ordered Cd0.5Zn0.5Se (P-4m2) by r²SCAN+rVV10 => G 20 GPa, Young's modulus E 55 GPa
copper molybdenum bromide Cu2MoBr6 (R-3) by r²SCAN+rVV10 => G 4 GPa, Young's modulus E 12 GPa
beryllium tin phosphide BeSnP2 (I-42d) by r²SCAN+rVV10 => G 55 GPa, Young's modulus E 135 GPa
skutterudite Ge3Ir2S3 by r²SCAN+rVV10 => G 88 GPa, Young's modulus E 219 GPa
samarium indium sulfide SmInS3 (R3c) by r²SCAN+rVV10 => G 19 GPa, Young's modulus E 52 GPa
barium manganese gallium fluoride BaMnGaF7 (C2/c) by DFT (r2SCAN) => G 28 GPa, Young's modulus E 74 GPa
dysprosium hafnium nitride Dy3HfN4 (Cmmm) by DFT (r2SCAN) => G 151 GPa, Young's modulus E 364 GPa
GeI4Mn (C2/m) by r²SCAN+rVV10 => G 11 GPa, Young's modulus E 27 GPa